r²SCAN run on Pt5NiGe3 (Cm), neutral Ge-on-Pt antisite (site 3 of 3), 27-atom cell finished: average displacement of first-nearest-neighbor atoms away from the defect site = 0.379 Å
PBEsol+DMFT run on (1 1 0) MgMnAu2 surface (P4/mmm), 9.1 Å thick layer finished: max. long-lived d moment (PM state) = 3.860 Bohr magnetons, instantaneous d-shell moment (maximum over sites) = 3.923 Bohr magnetons
r2SCAN0 run on ZrPt2S2Se4 (Cm), substitutional Sb on the S site (Sb_S) (next to 1 Pt and 2 Zr), 12.5% Sb-doped finished: net magnetic moment of the simulation cell (spin only) = 1 Bohr magnetons, largest local spin magnetic moment μ_spin = 0.300 Bohr magnetons
optB88-vdW run on Hf3Co2Au3 (P-62m) finished: calculated energy gap = 0.00 eV
PBEsol+U run on potassium hexafluorouranate(IV) (P-62m) finished: largest local spin magnetic moment μ_spin = 1.682 Bohr magnetons
vdW-DF-C09 run on (0 0 1) Ni5Ga6 surface (Immm), 5.9 Å thick layer (remark: doubtful: it includes the strain energy of another functional's geometry) finished: surface energy γ = 1.60 J/m²
HSE run on RaCd2As2 (P-3m1) finished: calculated largest spacing between adjacent energy levels near the Fermi level = 0.679 eV, calculated electronic gap between occupied and empty levels = 0.679 eV
r²SCAN run on VSiTe (P4/nmm) finished: D(E) averaged from about 0.2 eV below to about 0.2 eV above EF = 0.589 states/eV per atom
SG4 run on (10-11) AgCu2Al4 surface (R-3m), 12.0 Å thick layer finished: work function φ = 4.23 eV
r²SCAN run on Hf6PdGa2 (P-62m), neutral Ga vacancy, 27-atom cell finished: average displacement of first-nearest-neighbor atoms away from the defect site = -0.086 Å, displacement d_max of the most displaced host atom = 0.238 Å
r²SCAN run on PtCu3 (Pm-3m), (311) surface, 6.6 Å film finished: average nearest-neighbor distance ⟨dNN⟩ = 2.511 Å, slab thickness between the outermost nuclei = 5.307 Å, smallest interatomic separation = 2.480 Å
HSE run on (1 0 0) MnBiS2Br surface (C2/m), 12.5 Å thick layer (remark: not the ground state) finished: EA = 3.75 eV